{"compound": "titanium carbide (Ti3C)", "space_group": "R-3c", "system": "cell parameters taken from Ti3O", "method": "HSE", "remark": "without LO-TO splitting", "highest zone-center phonon frequency [cm-1]": 682}
{"compound": "MgLaCoAl2", "space_group": "P4/mmm", "method": "r²SCAN", "volume [Å³/atom]": 20}
{"compound": "Al3BN2P2", "space_group": "P-4m2", "system": "at a pressure of 12 GPa", "method": "HSE", "calculated smallest direct gap [eV]": 1.109}
{"compound": "InBiTe2", "space_group": "R3m", "method": "GGA-PBEsol", "formation energy [eV/atom]": -0.2}
{"compound": "lanthanum zirconium silicide (LaZrSi3)", "space_group": "P6_3/mmc", "method": "PET-OMAD-S (machine-learned potential)", "shear modulus (Hill average) [GPa]": 53.22, "Young's modulus (Hill average) [GPa]": 135.4, "elastic constant C11 [GPa]": 191.3, "elastic constant C12 [GPa]": 80.59, "elastic constant C13 [GPa]": 50.14, "elastic constant C33 [GPa]": 156.7}
{"compound": "La2AgIn3 intermetallic", "space_group": "P3m1", "system": "at a pressure of 3 GPa", "method": "HISS", "density of states within about 0.2 eV of the Fermi level [states/eV per atom]": 0.125}
{"compound": "scandium manganese germanide (ScMnGe)", "space_group": "P-62m", "method": "optB88-vdW", "net magnetic moment [μB/atom]": 0.8}
{"compound": "L21 YPd2Sn", "method": "r²SCAN", "density of states within about 0.2 eV of the Fermi level [states/eV per atom]": 0.469, "mean Fermi velocity [10⁵ m/s]": 5.485}
{"compound": "K2AuAs", "space_group": "Cmcm", "method": "PET-MAD-S 1.6 (machine-learned potential)", "lowest optical phonon at the zone centre (negative if imaginary) [cm⁻¹]": 44.01, "mean lattice thermal conductivity at 300 K [W/(m K)]": 0.811, "mean lattice thermal conductivity at 300 K with a single isotope of each element [W/(m K)]": 0.812}
{"compound": "lithium scandium lead oxide (LiScPb2O6)", "space_group": "R3", "system": "-0.8% uniaxial strain parallel to [11-20]", "method": "MACE-MPA-0 (machine-learned potential)", "energy relative to the unstrained cell [meV/atom]": 0.348, "uniaxial stress, positive in tension [GPa]": -1.056}
{"compound": "Ti3Zn2Ga intermetallic", "space_group": "Cmmm", "method": "SOGGA", "density of states within about 0.2 eV of the Fermi level [states/eV per atom]": 0.916}
{"compound": "Ga2Al3P3As2", "space_group": "R3m", "system": "biaxial ε∥ = -1%, (0001) plane", "method": "TASK", "calculated smallest direct gap [eV]": 2.522}
{"compound": "YBr2Cl", "space_group": "P1", "method": "r2SCAN+D3(BJ)", "calculated smallest direct gap [eV]": 4.591}
{"compound": "hafnium copper silicide (HfCuSi2)", "space_group": "P4/nmm", "system": "biaxial ε∥ = -1.2%, (001) plane", "method": "GGA-PBEsol", "lowest optical phonon at the zone centre (negative if imaginary) [cm⁻¹]": 109.6}
{"compound": "CuC2NH2Br", "space_group": "P-1", "system": "biaxial ε∥ = -2.4%, (010) plane", "method": "r2SCAN+D3(BJ)", "lowest optical phonon at the zone centre (negative if imaginary) [cm⁻¹]": 44.78}
{"compound": "barium silver germanide (BaAg3Ge)", "space_group": "I4mm", "system": "cell parameters taken from BaAg3Pb", "method": "GGA-PBEsol", "remark": "without LO-TO splitting", "highest zone-center phonon frequency [cm-1]": 144}